Computed values

* pristine copper (100) substrate, C atom (in C6H16NSi; bonded to H, N and 2 C; one of 2 alike) of reacted SiH3(NiPr2) (split into C6H16NSi (on Cu) and H (on Cu)), at a coverage of 0.99/nm²: RPBE ΔSCF on r²SCAN+rVV10 geometries (remark: not checked against measurements; other products may be lower; the hole is probably overscreened in this small cell) core-level C 1s binding-energy shift (relative to C bonded to H, N and 2 C in gaseous SiH3(NiPr2), after adding the adsorbate-free surface's work function) -1.32 eV
* a-HfO2 (6.7 F/nm²), C atom (bonded to 3 F and C; one of 2 alike) of intact adsorbed hexafluoroacetylacetone (enol), at a coverage of 0.84/nm²: HSE06 ΔSCF on r²SCAN+rVV10 geometries (remark: not checked against measurements; one small patch, and a learned potential made the glass; the surface is metastable, as it has a lower form; a bond of the surface opens) C 1s core-level shift relative to C bonded to 3 F and C in gas-phase Hhfac, averaged over 2 such atoms -1.39 eV
* Ru(0001)-(1×1)-H with H in all fcc hollows, C atom (bonded to 3 H and Al; one of 2 alike) of intact adsorbed AlHMe2, at a coverage of 0.99/nm²: r²SCAN ΔSCF on r²SCAN+rVV10 geometries (remark: not checked against measurements; a bond of the surface opens) core-level C 1s binding-energy shift (relative to C bonded to 3 H and Al in gaseous AlHMe2, after adding the adsorbate-free surface's work function) -1.87 eV, initial-state part of the C 1s shift (relative to C bonded to 3 H and Al in gaseous AlHMe2, after adding the adsorbate-free surface's work function) 0.13 eV, final-state (screening) part of the C 1s shift (relative to C bonded to 3 H and Al in gaseous AlHMe2, after adding the adsorbate-free surface's work function) -2.00 eV
* bixbyite In2O3 exposing an adsorbate-free (111) plane, C atom (bonded to 2 O and C, and to O of the surface) of intact adsorbed acetic acid, at a coverage of 0.56/nm²: r²SCAN ΔSCF on r²SCAN+rVV10 geometries (remark: not checked against measurements; at best metastable, as a reacted form is lower) C 1s core-level shift with respect to C bound to 2 O and another C in gaseous AcOH -2.04 eV, initial-state C 1s binding energy shift with respect to C bound to 2 O and another C in gaseous AcOH 0.09 eV, C 1s BE shift due to final-state effects (ref. C bound to 2 O and C in AcOH vapour) -2.13 eV
* OH/NH-terminated β-Si3N4(0001) with 6.0 OH nm⁻² and 6.0 NH nm⁻², C atom (bonded to 3 H and Al; one of 2 alike) of intact adsorbed AlMe2Cl, at a coverage of 0.67/nm²: HSE06 ΔSCF on r²SCAN+rVV10 geometries (remark: not checked against measurements; the surface is metastable, as it has a lower form; a bond of the surface opens) C 1s XPS chemical shift vs. gas-phase Al(CH3)2Cl (its C bonded to 3 H and Al) -1.99 eV
* bare Ir(111), C atom (in C8H20N2Si; bonded to 3 H and C; one of 4 alike) of reacted SiH2(NEt2)2 (split into C8H20N2Si (on Ir) and 2 × H (on Ir)), coverage 0.63 per nm²: PBEsol ΔSCF on r²SCAN+rVV10 geometries (remark: not checked against measurements; other products may be lower; a charge-transfer final state, so the main line may lie higher) core-level C 1s binding-energy shift (relative to C bonded to 3 H and C in gaseous SiH2(NEt2)2, after adding the adsorbate-free surface's work function) 0.16 eV
* amorphous Al2O3 surface at a coverage of 7.2 OH per nm², C atom (bonded to 3 H and Hf) of intact adsorbed Hf(MeCp)2Me(OMe), at a coverage of 0.45/nm²: r²SCAN ΔSCF on r²SCAN+rVV10 geometries (remark: not checked against measurements; one small patch, and a learned potential made the glass; the surface is metastable, as it has a lower form; a bond of the surface opens) core-level C 1s binding-energy shift (relative to C bonded to 3 H and Hf in gaseous Hf(MeCp)2Me(OMe)) -0.47 eV, initial-state part of the C 1s shift (relative to C bonded to 3 H and Hf in gaseous Hf(MeCp)2Me(OMe)) 0.16 eV, final-state (screening) part of the C 1s shift (relative to C bonded to 3 H and Hf in gaseous Hf(MeCp)2Me(OMe)) -0.63 eV
* amorphous InGaZnO4 surface at a coverage of 6.9 OH per nm², C atom (in C7H12NOZr; bonded to 3 H and N; one of 2 alike) of the adsorbed product of the step O-Zr(C5H5)(NMe2)2* + H2O → O-Zr(C5H5)(NMe2)(OH)* + HNMe2 (earlier: ZrCp(NMe2)3 binds at O-H and loses NMe2 as HNMe2), at a coverage of 0.86/nm²: HSE06 ΔSCF on r²SCAN+rVV10 geometries (remark: not checked against measurements; one small patch, and a learned potential made the glass; the surface is metastable, as it has a lower form; the product may have lower forms) shift in C 1s binding energy from that of C bonded to 3 H and N in tris(dimethylamido)cyclopentadienylzirconium vapour -0.44 eV
* α-quartz-type SiO2(10-10) with a vicinal silanol density of 7.6 per nm², C atom (bonded to 3 H and In; one of 3 alike) of intact adsorbed InMe3, at a coverage of 0.76/nm²: r²SCAN ΔSCF on r²SCAN+rVV10 geometries (remark: not checked against measurements) ΔE_B(C 1s) relative to gas-phase TMIn (C bound to 3 H and In) -0.40 eV, initial-state C 1s chemical shift relative to C bonded to 3 H and In in gaseous trimethylindium (InMe3) 0.31 eV, final-state component of the C 1s XPS shift relative to C with 3 H and In neighbors in gaseous trimethylindium -0.71 eV
* amorphous Si2N2O with surface densities of 1.7 NH2, 3.4 OH and 3.4 NH per nm², C atom (bonded to H and 2 C) of intact adsorbed hexafluoroacetylacetone (enol), at a coverage of 0.85/nm²: PBEsol ΔSCF on r²SCAN+rVV10 geometries (remark: not checked against measurements; one small patch, and a learned potential made the glass; the surface is metastable, as it has a lower form; at best metastable, as a reacted form is lower) shift in carbon 1s binding energy from that of carbon bonded to hydrogen and 2 carbon atoms in hexafluoroacetylacetone vapour -2.18 eV
* 4H-SiC, pair made of titanium substituting for silicon and beryllium substituting for silicon, 4H polytype, charge -2, on the Si site with 4 C at 1.89 to 1.90 Å and the Si site with 4 C at 1.88 to 1.89 Å, atom: C with 2 Si at 1.81 Å, 1 Be at 1.91 Å and 1 Ti at 1.93 Å, 1.9 Å from the defect: r²SCAN ΔSCF (remark: such values missed their lab check) C 1s core-level shift relative to the same site in the perfect crystal -2.11 eV, C 1s core-level shift with respect to the site-averaged pristine bulk value -2.14 eV, C 1s BE shift due to initial-state effects, relative to the same lattice site in the pristine bulk -1.87 eV, final-state relaxation contribution to the C 1s BE shift from the perfect-lattice value at the same site -0.24 eV
* bare AlN(10-10), C atom (in C2H6N; bonded to 2 H and N, and to N of the surface) of reacted Sn(NMe2)4 (split into C4H12N2Sn (on Al and N), C2H6N (on Al and N) and C2H6N (on Al)), coverage 0.59 per nm²: PBEsol ΔSCF on r²SCAN+rVV10 geometries (remark: not checked against measurements; other products may be lower) C 1s BE shift vs. C bonded to 3 H and N in Sn(NMe2)4(g) 0.72 eV
* bare Cu2O(111), C atom (in CH3Al; bonded to 3 H and Al) of reacted AlMe3 (split into CH3Al (on O), CH3 (on O) and CH3CuO (with CuO from the slab, with no bond to the surface)), coverage 0.81 per nm²: HSE06 ΔSCF on r²SCAN+rVV10 geometries (remark: not checked against measurements; another termination may be more stable; the surface is metastable, as it has a lower form; includes a rearrangement of the slab; other products may be lower) C 1s CLS (reference: C bonded to 3 H and Al in TMAl gas) -0.61 eV
* hydroxylated monoclinic ZrO2(-111) surface (4.5 bridging OH/nm²), C atom (bonded to 3 H and C; one of 2 alike) of intact adsorbed AlMe2(OiPr), at a coverage of 0.75/nm²: r²SCAN ΔSCF on r²SCAN+rVV10 geometries (remark: not checked against measurements; a bond of the surface opens) shift in carbon 1s binding energy from that of carbon bonded to 3 H and one C in gaseous dimethylaluminium isopropoxide -1.01 eV, initial-state part of the C 1s shift (relative to C bonded to 3 H and C in gaseous AlMe2(OiPr)) 0.03 eV, ΔE_FS, final-state contribution to the C 1s BE shift relative to C bonded to 3 H and C in gaseous DMAI -1.04 eV
* 0.5 ML O(3-fold hollow)/Mo(110)-(2×1), C atom (in C6H6, which has no bond to the surface; bonded to H and 2 C; one of 6 alike) of reacted (benzene)(1,3-cyclohexadiene)ruthenium (split into C6H8Ru (on Mo and O) and C6H6 (with no bond to the surface)), at a coverage of 0.89/nm²: RPBE ΔSCF on r²SCAN+rVV10 geometries (remark: not checked against measurements; other products may be lower; a charge-transfer final state, so the main line may lie higher) core-level C 1s binding-energy shift (relative to C bonded to H, 2 C and Ru in gaseous Ru(C6H6)(chd), a mean over 6 such atoms, after adding the adsorbate-free surface's work function) -1.13 eV
* amorphous Ta2O5 surface at a coverage of 4.7 OH per nm², C atom (in C8H19N2Ta; bonded to 2 H, N and C; C-N 1.46 Å, C-C 1.52 Å) of the adsorbed product of the step O-H* + O-Ta(NtBu)(NEt2)2* → (O)2Ta(NtBu)(NEt2)* + HNEt2 (earlier: Ta(NtBu)(NEt2)3 binds at O-H and loses NEt2 as HNEt2), at a coverage of 0.79/nm²: PBEsol ΔSCF on r²SCAN+rVV10 geometries (remark: not checked against measurements; one small patch, and a learned potential made the glass; the surface is metastable, as it has a lower form; the product may have lower forms) core-level C 1s binding-energy shift (relative to C bonded to 2 H, N and C in gaseous Ta(NtBu)(NEt2)3, a mean over 6 such atoms) -0.81 eV